The band of the Si-O stretch of OH bonded to Si (mixed with the motion of the slab's own bonds; 2 modes per cell) at the reacting site before the step O-HfI3* + H2S → O-HfI2(SH)* + HI (earlier: HfI4 binds at O-H and loses I as HI) on α-cristobalite SiO$_2$(101) with a single-silanol density of 4.9 nm⁻² (in-plane cell area of 1.6 nm²) was studied in rev-vdW-DF2 (remark: such values missed their lab check in r2SCAN+rVV10), where its intensity-weighted centroid of the harmonic frequencies equals 947 cm⁻¹.
The band of the Si-H stretch of SiH bonded to three Si (2 modes per cell) at the reacting site after the step SiHCl3(g) → SiHCl2* + Cl* (at two neighbouring top atoms (bare Si and bare Si)) on otherwise H-saturated Si(111) surface (in-plane cell area of 1.2 nm²) was studied in PBEsol (remark: the product may have lower forms), where its intensity-weighted centroid of the harmonic frequencies equals 2114 cm⁻¹.
The band of the C-H stretch of CH bonded to two C and Co (5 modes per cell) at the reacting site after the step CoCp(CO)2 → Co(C5H5)(CO)* + CO* on clean Ru(0001) (in-plane cell area of 1.0 nm²) was studied in PBEsol (remark: such values missed their lab check in r2SCAN+rVV10; the product may have lower forms), where its intensity-weighted centroid of the harmonic frequencies equals 3151 cm⁻¹.
Within PBEsol, the band of the O-H stretch of hydrogen-bonded OH bonded to two Hf (one mode per cell) at the reacting site after the step O-H* + ZrCl4 → O-ZrCl3* + HCl on hydroxylated m-HfO$_2$($\bar{1}$11) with 2.3 terminal and 2.3 bridging OH groups per nm² (in-plane cell area of 1.3 nm²) (remark: such values missed their lab check in r2SCAN+rVV10; the product may have lower forms) is found to have a harmonic wavenumber of 2562 cm⁻¹.
Within r²SCAN+rVV10, the band of the antisymmetric deformation of CH3 bonded to three Mo (mixed with the umbrella of CH3 bonded to three Mo; the lower in wavenumber of 2 such; one mode per cell) at the reacting site after the step GaMe3 → GaMe2* + Me* on clean Mo(110) (in-plane cell area of 1.1 nm²) (remark: such values missed their lab check in r2SCAN+rVV10; the product may have lower forms) is found to have a harmonic wavenumber of 1291 cm⁻¹ and a harmonic vibrational frequency upon H-to-D isotopic substitution of 951 cm⁻¹.
The V$_\text{As}$–C$_\text{As}$ complex in cubic aluminium arsenide (charge 0, Cs symmetry, local vibrational mode: the 11th highest of 11 found about its light atoms, mostly of atoms other than the defect's C, in a phonon gap) was studied in r2SCAN (remark: its lab check passed, but had no case like this; the defect has a further local mode, which wasn't calculated), where its harmonic wavenumber equals 258 cm⁻¹ and its harmonic frequency with ¹³C substituted for ¹²C at the defect C atom equals 257 cm⁻¹.
Within PBEsol, the band of the O-H stretch of hydrogen-bonded OH bonded to three Al (3 modes per cell) at the reacting site before the step O-H* + SiMe3(NMe2) → O-SiMe3* + HNMe2 on (1$\bar{1}$02)-oriented α-Al$_2$O$_3$ with a hydroxylated surface (4.1 terminal and 4.1 bridging OH sites/nm²) (in-plane cell area of 1.2 nm²) (remark: such values missed their lab check in r2SCAN+rVV10) is found to have an intensity-weighted centroid of the harmonic frequencies of 2380 cm⁻¹.
Within r²SCAN+rVV10, the band of the symmetric Rh-C stretch of CH3 bonded to two Rh (one mode per cell) at the reacting site before the step Me* + H* → CH4 (earlier: CH4 dissociates at a bond to H) on clean Rh(111) (in-plane cell area of 1.0 nm²) (remark: such values missed their lab check in r2SCAN+rVV10) is found to have a harmonic wavenumber of 432 cm⁻¹ and a harmonic vibrational frequency upon H-to-D isotopic substitution of 407 cm⁻¹.
Within rev-vdW-DF2, the band of the N-H stretch of weakly hydrogen-bonded NH bonded to two Si (one mode per cell) at the reacting site after the step N-H* + Hf(OMe)4 → N-Hf(OMe)3* + MeOH on NH$_2$/NH-terminated β-Si$_3$N$_4$(0001) (6.0 NH$_2$ nm⁻², 6.0 NH nm⁻²) (in-plane cell area of 1.5 nm²) (remark: such values missed their lab check in r2SCAN+rVV10; the product may have lower forms) is found to have a harmonic wavenumber of 3369 cm⁻¹.
Within r²SCAN+rVV10, a gain peak (mostly the Ge-H stretch of GeH bonded to three Ge) in the infrared difference spectrum (after less before, reacting groups only, field normal to the surface, 20 cm-1 line width) of the step AsH3(g) → AsH2* + H* (at the two atoms of one dimer (bare Ge and bare Ge)) on clean Ge(001)-2×1 (2.6 nm² cell) (remark: the product may have lower forms) is found to have a harmonic wavenumber of 2053 cm⁻¹.
The O$_\text{i}$–Be$_\text{Si}$ complex in 4H-carborundum (4H polytype, charge -1, Cs symmetry, local vibrational mode: the 2nd highest of 4, mostly of atoms other than the defect's O and Be) was studied in RPBE at r²SCAN's lattice, where its harmonic wavenumber equals 1010 cm⁻¹.
Within r2SCAN, a vacancy of In next to interstitial H in CuAu-I ordered InGaAs2 [P-4m2] (In and Ga in alternate (001) planes (the real alloy is mostly random), charge -1, Cs symmetry, local vibrational mode: the 3rd highest of 3, a bend or wag of H across its bond to As) (remark: a nearby empty level may soften the modes too much) is found to have a harmonic wavenumber of 507 cm⁻¹, a harmonic mode frequency ω (64-site supercell, Brillouin zone sampled at one point) of 502 cm⁻¹ and a wavenumber ν̃ in the harmonic approximation for ²H on the defect's H site of 366 cm⁻¹.